DFT results

- NbNi3 [Pmmn], (100) surface, 4.3 Å film: MACE-MPA-0 (machine-learned potential) surface energy σ 2.05 J/m²
- InScY2N4 [I4/mmm, No. 139], (100) face, 4.8 Å thick film: LDA (remark: doubtful: it includes the strain energy of another functional's geometry) surface energy σ 1.21 J/m²
- GaRu3 [P6_3/mmc, No. 194], (0001) face, 10.8 Å thick film: GGA-PBE (remark: doubtful: it includes the strain energy of another functional's geometry) surface energy σ 1.56 J/m²
- Ta3Zr2 [R-3m, No. 166], (0001) face, 9.8 Å thick film: SevenNet-0 (machine-learned potential) surface energy σ 1.81 J/m²
- ordered Mg0.5Cd0.5Se [R3m, No. 160], (11-20) face, 10.8 Å thick film: r²SCAN surface energy σ 0.45 J/m²
- clinopyroxene MgGeO3, (001) face, 5.1 Å thick film: PBE+D3(BJ) (remark: doubtful: it includes the strain energy of another functional's geometry) surface energy σ 1.38 J/m²
- NaBiSSe [R3m], (11-20) surface, 4.1 Å film: GGA-PBEsol surface energy σ 0.32 J/m²
- NiPtRu2 [P3m1, No. 156], (11-20) face, 5.4 Å thick film: GGA-PBEsol surface energy σ 3.00 J/m²